DFT results

crystal & functional & result \\
\hline
O2 on Cu_ML/Tc(0001) (θ_O = 1/2 ML) & PET-MAD (a learned potential) & activation energy for O2 dissociation 0.00 eV; O2 dissociative chemisorption energy -1.70 eV \\
Ga migrating along the Si⁰–Si³⁺–O path at the Si(110)/SiO2 interface (model A, entry 34, Si–Si distance 2.42 Å, Si–O–Si angle 143°) under -1.2% strain & r2SCAN (VASP, relaxed, spin orbit: False, test path: True) & reaction energy of the hop 0.265 eV; E_m 1.55 eV \\